First-principles data

Compound, Case, Theory, Remark, Quadrupole interaction constant C_Q of the ⁷¹Ga nucleus [MHz]
"InGaZnO4 (amorphous, quench rate = 270 K/ps)", "Ga atom (bonded to 4 O at 1.84 to 1.89 Å) (the higher in coupling of 2 such), no defects, quench #1", r2SCAN with semicore states, such values missed their lab check; a learned potential made the glass, 15.2